Calculated properties

Formula; Space group; Case; Theory; Remark; Result
clean cubic TaN(100) in a distorted geometry; -; "surface Ta atom (bonded to 5 N, and to C of the adsorbate; 0.5 Å below the adsorbate-free surface's top heavy atom) beside reacted acetic acid (split into C2H3O (on Ta) and OH (on Ta)), coverage = 0.65/nm2"; r2SCAN on r2SCAN+rVV10 geometries; "the thin slab distorts; the surface is metastable, as it has a lower form; other products may be lower"; "Bader charge of Ta (ground state) 1.84 e; Bader charge of Ta (with the core hole, counting its charge) 1.33 e"
zirconium nitride; Fm-3m, No. 225; Ta hopping between interstitial positions; DFT-r2SCAN; -; "Bader charge of Ta (in the lowest state) 0.80 e; magnetic moment of Ta (in the lowest state) 0.0 μB; relaxation volume (in the lowest state) 27.7 Å³; shortest Ta-N distance (in the lowest state) 2.03 Å; shortest Ta-Zr distance (in the lowest state) 2.30 Å"